DFT results

formula; case; functional; remark; result
α-cristobalite SiO2(101) surface with 4.9 single silanol groups per nm²; "C atom (in C9H23HfN2O; bonded to 2 H, N and C; one of 2 alike) of the adsorbed product of the step O-Hf(NEtMe)3* + iPrOH → O-Hf(NEtMe)2(OiPr)* + HNEtMe (earlier: Hf(NEtMe)4 binds at O-H and loses NEtMe as HNEtMe), at a coverage of 0.61/nm²"; r2SCAN ΔSCF on r2SCAN+rVV10 geometries; "not checked against measurements; the product may have lower forms"; "C 1s XPS peak shift in binding energy, referenced to C with bonds to 2 H, N and C in Hf(NEtMe)4 vapour -0.25 eV; initial-state part of the C 1s shift (relative to C bonded to 2 H, N and C in gaseous Hf(NEtMe)4) 0.35 eV; final-state (screening) part of the C 1s shift (relative to C bonded to 2 H, N and C in gaseous Hf(NEtMe)4) -0.60 eV"
bare Ru(0001); "C atom (bonded to 3 H and Si; one of 3 alike) of intact adsorbed SiMe3(OMe), coverage 0.99 per nm²"; PBEsol ΔSCF on r2SCAN+rVV10 geometries; "not checked against measurements; the hole is probably overscreened in this small cell; a charge-transfer final state, so the main line may lie higher"; core-level C 1s binding-energy shift (relative to C bonded to 3 H and Si in gaseous SiMe3(OMe), after adding the adsorbate-free surface's work function) 0.36 eV
clean monoclinic HfO2(-111) slab; C atom (bonded to 2 O and C, and to O of the surface) of intact adsorbed acetic acid, at a coverage of 0.76/nm²; HSE06 ΔSCF on r2SCAN+rVV10 geometries; "not checked against measurements; at best metastable, as a reacted form is lower"; chemical shift ΔEb of the carbon 1s binding energy relative to carbon bonded to 2 oxygen atoms and to carbon in AcOH vapour -0.90 eV
bare Mo(110); "C atom (bonded to 3 H and N; one of 8 alike) of intact adsorbed Hf(NMe2)4, coverage 0.89 per nm²"; r2SCAN ΔSCF on r2SCAN+rVV10 geometries; "not checked against measurements; the hole is probably overscreened in this small cell; a charge-transfer final state, so the main line may lie higher"; "work-function-corrected C 1s BE shift (adsorbate-free surface Φ added) relative to C bonded to 3 H and N in gas-phase TDMAHf 0.24 eV; final-state (screening) part of the C 1s shift (relative to C bonded to 3 H and N in gaseous Hf(NMe2)4, after adding the adsorbate-free surface's work function) -1.52 eV"
Ir(111), with a quarter layer of O in fcc hollows (2×2); C atom (bonded to H, 2 C and Ru, and to Ir of the surface) of intact adsorbed Ru(EtCp)2, coverage 0.98 per nm²; RPBE ΔSCF on r2SCAN+rVV10 geometries; "not checked against measurements; partly dissociated, with a bond stretched by over 18%"; C 1s chemical shift ΔEb against C with H, 2 C and Ru neighbours (the heavy ones at 1.43, 1.43 and 2.18 Å) in Ru(EtCp)2 vapour, corrected by adding the work function of the adsorbate-free substrate 0.63 eV